Calculated properties

According to r2SCAN, CeMoN3 in Pnma has a volume-normalized absorption cross section of a small nanosphere in water (400–700 nm) of 14 μm²/μm³ and a volume-normalized absorption cross section of a small nanosphere in water (700–1350 nm) of 6.9 μm²/μm³. According to r2SCAN, ScFeRhSi₂ (scandium iron rhodium silicide) in I4̄m2, tetragonal has a 3d-projected electron count per Sc site in the occupied bands of 1.8, a band center ε_3d − E_F of occupied Sc states of -2.19 eV, a 3d-projected electron count per Fe site in the occupied bands of 7.0, a band center ε_3d − E_F of occupied Fe states of -1.83 eV, a 4d-projected electron count per Rh site in the occupied bands of 8.4 and a band center ε_4d − E_F of occupied Rh states of -3.58 eV. According to r2SCAN, PdBiSbO₆ in P312, trigonal has a 6s-projected electron count per Bi site in the occupied bands of 1.8, a centre of gravity of the occupied Bi 6s states with respect to the top of the valence band of -8.30 eV, a 6p-projected electron count per Bi site in the occupied bands of 1.2, a centre of gravity of the occupied Bi 6p states with respect to the top of the valence band of -4.20 eV, a 4d-projected electron count per Pd site in the occupied bands of 7.9 and a centre of gravity of the occupied Pd 4d states with respect to the top of the valence band of -3.84 eV. At the r2SCAN shifted to the HSE06 gap level, Y₂SnF₈ (yttrium tin fluoride) in C2/m, monoclinic shows a static refractive index n(0) of 1.70, a high-frequency dielectric constant ε_∞ of 2.90, an index of refraction at 589 nm of 1.73, a long-wavelength birefringence of 0.031, a birefringence (λ = 589 nm) of 0.031 and an Abbe number of 39. According to r2SCAN, Ni₂GeTe in Pmmn, orthorhombic has an absorptive part of the interband relative permittivity at 3 eV of 12 and an absorptive part of the interband relative permittivity at 5 eV of 8.5. According to r2SCAN+rVV10, BiK₂HCl₆ in P1, triclinic has a formation energy relative to the convex hull of 47 meV atom⁻¹, a cohesive energy E_c of 3.01 eV per atom, a ρ of 2.96 g/cc and a formation enthalpy with spin-orbit coupling of -1.506 eV per atom. At the HSE06 level, YPdAuSn intermetallic in F4̄3m, cubic shows a calculated electronic band gap of 0.00 eV. At the r2SCAN level, ordered Hf₀.₅Zr₀.₅Nb₂ in F4̄3m, cubic shows a DOS at E_F of 1.82 per eV per atom. According to r2SCAN, La₂Ni₃CuSn₄ intermetallic in P4̄m2, tetragonal has a wavelength at the reflectance minimum of 400 nm and a reflectance at the dip of 38 %. According to r2SCAN, La₃Cu₂Zn intermetallic in P4/mmm, tetragonal has a Cu-site V_zz of -0.09 ×10²¹ V/m², a (V_xx − V_yy)/V_zz at the Cu site of 0.00, a modulus of the copper nuclear quadrupole coupling e²Qq/h of 0.504 MHz, a highest Cu NQR frequency of 0.252 MHz and a Zn-site V_zz of 0.04 ×10²¹ V/m². At the r2SCAN+U shifted to the HSE06 gap level, W₂CoLa₂Ba₂O₁₂ in R3̄m, rhombohedral shows a static refractive index n(0) of 2.19, a high-frequency dielectric constant ε_∞ of 4.82, an index of refraction at 589 nm of 2.27, a long-wavelength birefringence of 0.071, a birefringence (λ = 589 nm) of 0.085 and an Abbe number of 22. According to r2SCAN+rVV10, SrSnTe₃ (strontium tin telluride) in Pnma, orthorhombic has a 5s-projected electron count per Sn site in the occupied bands of 1.6, a band center ε_5s − E_F of occupied Sn states of -7.06 eV, a 5p-projected electron count per Sn site in the occupied bands of 2.2, a 5s-projected electron count per Te site in the occupied bands of 1.8, a band center ε_5s − E_F of occupied Te states of -10.84 eV and a 5p-projected electron count per Te site in the occupied bands of 4.6.